First-principles data

Within HSE06-D3(BJ)//r2SCAN+rVV10, the reaction Hf(NEtMe)4 → Hf(NEtMe)3* + NEtMe* (with further changes of bonds; Hf(NEtMe)4 = tetrakis(ethylmethylamido)hafnium) on hydroxylated monoclinic HfO2(-111), with 2.3 terminal OH and 2.3 bridging OH per nm² (1.31 nm² cell) (remark: not checked against measurements; other bonds change too) is found to have a ΔE_rxn (separated reactants → adsorbed products, surface annealed) of -3.55 eV.
The reaction Ru(chd)(CO)3 → Ru(chd)(CO)2* + CO* (Ru(chd)(CO)3 = tricarbonyl(1,3-cyclohexadiene)ruthenium) at a full inhibitor layer of 3-hexyne (bound by hexyne → C6H9* + ½ H2; 2.8 per nm²), less one molecule per cell, on pristine TiN(100) (lateral cell area: 1.78 nm²) was studied in r2SCAN+rVV10 (remark: not checked against measurements), where its reaction energy from the separated reactants to the adsorbed products equals -0.19 eV.